First-principles data

crystal, symmetry, system, theory, remark, result
tetragonal molybdenum disilicide, I4/mmm, "Cu_{Si}, Δμi ≤ 0 and vacancy E_f ≥ 0 as the only bounds on the rich limits, no limits from other compounds", r²SCAN, not checked against measurements; may not be converged with the cell's size, "solution energy of Cu under Mo-rich conditions, relative to bulk Cu 0.73 eV; solution energy of Cu under Si-rich conditions, relative to bulk Cu 1.44 eV"
reaction Ir(CH2CHCHCH2)(Cp)* + H* → Ir(CH2CHCHCH2)* + CpH* on Ir(211), -, -, r²SCAN+rVV10//rev-vdW-DF2, "the same calculation in rev-vdW-DF2 missed its lab check; the barrier may be far too high, as the path may not begin at the reactant's lowest pose; DFT didn't follow the whole path", Ea relative to separately adsorbed reactants 2.59 eV